We ran RPBE//rev-vdW-DF2 on *Al(CH3)F2 → *Al(CH3)F + *F over Mo(321) and found that its transition-state energy relative to the adsorbed reactant is 0.21 eV and its transition-state energy relative to the gas-phase reactant is -1.36 eV.
We ran RPBE//rev-vdW-DF2 on SiCl3N(CH3)2* dissociation to N(CH3)2* + SiCl3* on CoSi2(111)-Si (remark: only an estimate, as no saddle converged; the reactant is unbound in this method, so this means little) and found that its transition-state energy relative to the adsorbed reactant is 1.68 eV.
We ran r2SCAN+rVV10//rev-vdW-DF2 on *CH3CH2C → *CH3CHC + *H over Ru(10-15) (remark: the same calculation in rev-vdW-DF2 missed its lab check) and found that its transition-state energy relative to the adsorbed reactant is 0.40 eV.
We ran rev-vdW-DF2 on the elementary step *N2H4 → 2 *NH2 on Ir(111) in the presence of 7.8 preadsorbed NH species per nm² (slab cell with a surface area of 1.03 nm²) (remark: this method missed its lab check on clean surfaces' barriers; the layer rearranges into a higher form than its reference, and a lower one may exist; the barrier may be too high, as the path starts above the reactants' lowest state) and found that its transition-state energy relative to the adsorbed reactant is 0.55 eV.
When *CH2NH2 → *CH2NH + *H on the Al/Ir-terminated IrAl(110) facet is calculated with rev-vdW-DF2 (remark: this method missed its lab check), the transition-state energy relative to the adsorbed reactant is 0.97 eV.
When *NHN → *N2 + *H over Rh(111) is calculated with r2SCAN+rVV10//rev-vdW-DF2 (remark: the same calculation in rev-vdW-DF2 missed its lab check; the saddle is mainly another motion than the bond's breaking; the slab's lower magnetic state isn't used), the transition-state energy relative to the adsorbed reactant is 0.78 eV.
We ran rev-vdW-DF2 on *CH2CCH2 → *CH2C + *CH2 on the Si-terminated (112) facet of tetragonal-phase WSi2 (remark: this method missed its lab check; the surface itself rearranges) and found that its transition-state energy relative to the adsorbed reactant is 0.67 eV and its transition-state energy relative to the gas-phase reactant is -1.34 eV.
When the reaction CH2NH2* → CHNH2* + H* on Mo/N-terminated β-Mo2N(001) is calculated with optB88-vdW//rev-vdW-DF2 (remark: the same calculation in rev-vdW-DF2 missed its lab check; the program warned about an electronic state), the transition-state energy relative to the adsorbed reactant is 0.79 eV.
We ran rev-vdW-DF2 on the reaction SiBrCl3* → SiBrCl2* + Cl* on Si-terminated NbSi2(10-12) (remark: this method missed its lab check) and found that its transition-state energy relative to the adsorbed reactant is 0.41 eV and its transition-state energy relative to the gas-phase reactant is -0.03 eV.
We ran r2SCAN+rVV10//rev-vdW-DF2 on the reaction CH2CCCCH2* → CH2CC* + CH2C* on Ru/Si-terminated CsCl-type RuSi(110) (remark: the same calculation in rev-vdW-DF2 missed its lab check) and found that its transition-state energy relative to the adsorbed reactant is 0.91 eV and its transition-state energy relative to the gas-phase reactant is -1.87 eV.
We ran rev-vdW-DF2 on the reaction SiHBr2* → SiBr2* + H* on Si-terminated C54-TiSi2(111) (remark: this method missed its lab check) and found that its transition-state energy relative to the adsorbed reactant is 0.25 eV.
When *CH3F → *CH3 + *F on the Co/Si-terminated CoSi(100) facet is calculated with RPBE//rev-vdW-DF2, the transition-state energy relative to the adsorbed reactant is 1.10 eV and the transition-state energy relative to the gas-phase reactant is 1.16 eV.
When the reaction AlH(CH3)2F* → AlH(CH3)2* + F* on Al-terminated γ-TiAl(110) is calculated with RPBE//rev-vdW-DF2, the transition-state energy relative to the adsorbed reactant is 0.70 eV.
When the dissociation of Co(CH3N(CH2)CH2CH2N(CH3)CH3)Cl2* into CoCl2* and CH3N(CH2)CH2CH2N(CH3)CH3* on Al/Co-terminated CoAl(110) is calculated with optB88-vdW//rev-vdW-DF2 (remark: the same calculation in rev-vdW-DF2 missed its lab check; the barrier may be too low, as DFT didn't follow the whole path), the transition-state energy relative to the adsorbed reactant is 0.78 eV.
When the splitting of the PH adsorbate into hydrogen and phosphorus adatoms on the silicon-terminated (011) face of IrSi (unit-cell edges b < a < c) is calculated with rev-vdW-DF2 (remark: this method missed its lab check), the transition-state energy relative to the adsorbed reactant is 0.33 eV.
When CH3C(ads) → CH3(ads) + C(ads) on mixed-terminated (Al/Ni) NiAl(110) is calculated with RPBE//rev-vdW-DF2, the transition-state energy relative to the adsorbed reactant is 1.55 eV.